CaHf4O9 (P-1), (013) surface
functional: DFT-r2SCAN
E_surf: 1.25 J/m2

NaTl5Sr9O12 (P31m), (11-23) surface
functional: r²SCAN+rVV10
E_surf: 0.61 J/m2

SnGaY2 (P21/m), (10-1) surface plane
functional: DFT-PBEsol
E_surf: 0.92 J/m2

PdW2N3 (P-6m2), (0001) surface
functional: DFT-PBEsol
E_surf: 2.20 J/m2

AlCuSc2 (Fm-3m), (110) surface plane
functional: DFT-r2SCAN
E_surf: 1.37 J/m2

Al4Ga3SbAs6 (Imm2), (172) surface plane
functional: DFT-r2SCAN
E_surf: 0.75 J/m2

AlTl4Br3Cl4 (P63), (0001) surface plane
functional: r²SCAN+rVV10
E_surf: 0.20 J/m2

MoScBaKO6 (F-43m), (110) surface plane
functional: DFT-r2SCAN
E_surf: 1.10 J/m2

TiHfSiN4 (P4122), (210) surface plane
functional: DFT-r2SCAN
E_surf: 1.72 J/m2

Mg6V11TcO36 (Cm), (010) surface
functional: DFT-r2SCAN
E_surf: 0.82 J/m2

Mn6AlSi (P4/mmm), (113) surface
functional: DFT-r2SCAN
E_surf: 1.99 J/m2

Pt2GaSi (P21/m), (11-1) surface
functional: DFT-r2SCAN
E_surf: 1.48 J/m2

NaAlO2 (Pna21), (110) surface
functional: DFT-r2SCAN
remark: may be polar
E_surf: 1.54 J/m2

SnTlSbO6 (P312), (10-11) surface plane
functional: DFT-r2SCAN
remark: may be polar
E_surf: 1.06 J/m2

La2BC (C2/m), (100) surface plane
functional: DFT-PBEsol
E_surf: 0.48 J/m2

LiAlSiTe4 (I-4), (211) surface
functional: r²SCAN+rVV10
E_surf: 0.50 J/m2

Th2CsAs2P (P63mc), (10-10) surface plane
functional: r²SCAN+rVV10
E_surf: 0.94 J/m2

Cs4CdSb4As10 (C2), (100) surface
functional: r²SCAN+rVV10
remark: perhaps lowered by a distortion
E_surf: 0.17 J/m2

NiInSb2 (I-42d), (103) surface, no spin
functional: r²SCAN+rVV10
E_surf: 0.42 J/m2

Au2WTa2 (I4/mmm), (112) surface plane
functional: r²SCAN+rVV10
E_surf: 2.48 J/m2

CaSc22TcSe24S24 (P1), (010) surface
functional: DFT-r2SCAN
E_surf: 0.29 J/m2

IrLa2 (Pnma), (101) surface plane
functional: DFT-r2SCAN
E_surf: 0.54 J/m2

PbCs2Te2 (Ibam), (101) surface plane
functional: DFT-r2SCAN
E_surf: 0.13 J/m2

Ni16Ge14BAs (Pm), (011) surface plane, NSP calculation
functional: DFT-r2SCAN
E_surf: 1.33 J/m2